Computed values

Task: estimate the DFT-PBEsol result for Sc2Zn3Ge (scandium zinc germanide) (R-3m, no. 166).
Answer: V/N 16 Å3/atom

Q: What does DFT-r2SCAN give for the Sr-Cu-Sn compound SrCuSn2 (Cmcm, no. 63)?
A: The total solar absorptance of a smooth, flat surface is 45 %, the plasmonic figure of merit −ε′/ε″ at 532 nm is 0.00, the optical reflectance for 532 nm light is 49 %, the visible light transmittance of a film 10 nm thick is 29 % and the polarised reflectance contrast ΔR at 532 nm is 3 points.